Computed values

When TiSiO4 [P2] (+3% biaxial strain in the (010) plane) is calculated with rigid-ion Morse (force field), the volume is 17 Å³ per atom.
We ran DFT (PBEsol) on the hafnium titanium nitride Hf$_4$Ti$_3$N$_7$ [C2/m] and found that its volume is 11 Å³ per atom.